First-principles data

Compound; Symmetry; Functional; Density of states N(E) averaged over approximately E_F ± 0.2 eV [states/eV per atom]; Spin polarization P close to the Fermi level [%]; Maximum local spin moment [μ_B]
TiVTe4; P2/m; PBE+D3(BJ); 0.582; 36.53; 1.251